Calculations on a near-interface hydrogen interstitial in a-HfO2/ML-WSe2 (depth 0.4 Å in 1L-WSe2 (from interface 2), 1 O neighbours at q = +1, 2 Hf neighbours at q = -1) with HSE06+D3(BJ) (remark: one site in one model; one charge is only metastable; this method missed its lab check; includes rebonding) yield a vertical level above valence band of monolayer WSe2 (charge 0 to +1) of 0.29 eV, a relaxation energy after the vertical transition (charge 0 to +1) of 3.25 eV and a mass-weighted displacement ΔQ between the charge states (+1/0) of 10.7 amu^½ Å.